DFT results

Crystal  Symmetry  System  Method  Remark  Result
RuSi2  P4/mmm  -  PBEsol+DMFT  -  highest long-lived on-site d-electron moment in the paramagnetic (PM) phase 0.000 μ_B; largest instantaneous d-shell magnetic moment 1.391 μ_B; quasiparticle mass enhancement 1/Z 1.078
Fe4CoAs4  I4/m  -  PBEsol+DMFT  -  highest long-lived on-site d-electron moment in the paramagnetic (PM) phase 0.470 μ_B; largest instantaneous d-shell magnetic moment 1.804 μ_B; quasiparticle mass enhancement 1/Z 1.636
GaPdMn2N  P4/mmm  -  PBEsol+DMFT  not the ground state  highest long-lived on-site d-electron moment in the paramagnetic (PM) phase 2.842 μ_B; largest instantaneous d-shell magnetic moment 3.191 μ_B
TiRh2Ga  Fm-3m  -  PBEsol+DMFT  -  highest long-lived on-site d-electron moment in the paramagnetic (PM) phase 0.111 μ_B; largest instantaneous d-shell magnetic moment 1.516 μ_B; quasiparticle mass enhancement 1/Z 1.152
MoRu5  Cmmm  -  PBEsol+DMFT  -  highest long-lived on-site d-electron moment in the paramagnetic (PM) phase 0.163 μ_B; largest instantaneous d-shell magnetic moment 1.771 μ_B; quasiparticle mass enhancement 1/Z 1.205
Sc3Mn2IrSnGe2  Amm2  +4.5% uniaxial strain along [010], other dimensions held  PBEsol+DMFT  -  highest long-lived on-site d-electron moment in the paramagnetic (PM) phase 3.162 μ_B; largest instantaneous d-shell magnetic moment 3.391 μ_B
TiW5  C2/m  -  PBEsol+DMFT  -  highest long-lived on-site d-electron moment in the paramagnetic (PM) phase 0.077 μ_B; largest instantaneous d-shell magnetic moment 1.587 μ_B; quasiparticle mass enhancement 1/Z 1.029
MnFe8Ni3  Pmmm  lattice fixed to that of MnFe8Pd3  PBEsol+DMFT  -  highest long-lived on-site d-electron moment in the paramagnetic (PM) phase 3.528 μ_B; largest instantaneous d-shell magnetic moment 3.693 μ_B
TiAg  P4/mmm  -  PBEsol+DMFT  -  highest long-lived on-site d-electron moment in the paramagnetic (PM) phase 0.412 μ_B; largest instantaneous d-shell magnetic moment 1.731 μ_B; quasiparticle mass enhancement 1/Z 1.360
YNi2TaO6  R3  -  PBEsol+DMFT  -  highest long-lived on-site d-electron moment in the paramagnetic (PM) phase 1.874 μ_B; largest instantaneous d-shell magnetic moment 1.915 μ_B
GdNi2P2  I4/mmm  -1.6% uniaxial strain along [100]  PBEsol+DMFT  -  highest long-lived on-site d-electron moment in the paramagnetic (PM) phase 0.025 μ_B; largest instantaneous d-shell magnetic moment 0.967 μ_B; quasiparticle mass enhancement 1/Z 1.145
CoAg  R-3m  pressurized to 6 GPa  PBEsol+DMFT  -  highest long-lived on-site d-electron moment in the paramagnetic (PM) phase 1.348 μ_B; largest instantaneous d-shell magnetic moment 1.768 μ_B; quasiparticle mass enhancement 1/Z 4.623
Rb2MnBr4  Fmmm  [001] axis strained by +2%, remaining dimensions unchanged  PBEsol+DMFT  -  highest long-lived on-site d-electron moment in the paramagnetic (PM) phase 4.857 μ_B; largest instantaneous d-shell magnetic moment 4.871 μ_B
FeIr3Ga2  P4/mmm  (110) plane strained biaxially by -1%  PBEsol+DMFT  -  highest long-lived on-site d-electron moment in the paramagnetic (PM) phase 2.848 μ_B; largest instantaneous d-shell magnetic moment 3.001 μ_B
PdPt4Ni3  I4/mmm  -  PBEsol+DMFT  -  highest long-lived on-site d-electron moment in the paramagnetic (PM) phase 0.399 μ_B; largest instantaneous d-shell magnetic moment 1.073 μ_B; quasiparticle mass enhancement 1/Z 1.573
CdNiC2O6  R-3  -  PBEsol+DMFT  -  highest long-lived on-site d-electron moment in the paramagnetic (PM) phase 1.871 μ_B; largest instantaneous d-shell magnetic moment 1.905 μ_B
CuO  P42/mmc  +2.25% biaxial strain in the (110) plane  PBEsol+DMFT  -  highest long-lived on-site d-electron moment in the paramagnetic (PM) phase 0.834 μ_B; largest instantaneous d-shell magnetic moment 0.937 μ_B
CoNi7  I4/mmm  -  PBEsol+DMFT  -  highest long-lived on-site d-electron moment in the paramagnetic (PM) phase 1.331 μ_B; largest instantaneous d-shell magnetic moment 1.767 μ_B; quasiparticle mass enhancement 1/Z 2.513
Ti6Ga2C  Fm-3m  -  PBEsol+DMFT  -  highest long-lived on-site d-electron moment in the paramagnetic (PM) phase 0.268 μ_B; largest instantaneous d-shell magnetic moment 1.631 μ_B; quasiparticle mass enhancement 1/Z 1.239
ZrMoWN3  Imm2  on the lattice of ZrMoCrN3  PBEsol+DMFT  -  highest long-lived on-site d-electron moment in the paramagnetic (PM) phase 0.153 μ_B; largest instantaneous d-shell magnetic moment 1.650 μ_B; quasiparticle mass enhancement 1/Z 1.080
HfPtNi4  F-43m  -  PBEsol+DMFT  -  highest long-lived on-site d-electron moment in the paramagnetic (PM) phase 0.142 μ_B; largest instantaneous d-shell magnetic moment 1.026 μ_B; quasiparticle mass enhancement 1/Z 1.537
Ta3NbW2Co2  Pmm2  -  PBEsol+DMFT  -  highest long-lived on-site d-electron moment in the paramagnetic (PM) phase 0.447 μ_B; largest instantaneous d-shell magnetic moment 1.728 μ_B; quasiparticle mass enhancement 1/Z 1.400
TaV2S3Se3  Cm  on the lattice of TaMo2S3Se3  PBEsol+DMFT  -  highest long-lived on-site d-electron moment in the paramagnetic (PM) phase 0.708 μ_B; largest instantaneous d-shell magnetic moment 1.903 μ_B; quasiparticle mass enhancement 1/Z 1.613
PrNi5  P6/mmm  (0001) in-plane biaxial strain of +2.4%, no out-of-plane cell relaxation  PBEsol+DMFT  -  highest long-lived on-site d-electron moment in the paramagnetic (PM) phase 0.189 μ_B; largest instantaneous d-shell magnetic moment 1.032 μ_B; quasiparticle mass enhancement 1/Z 1.832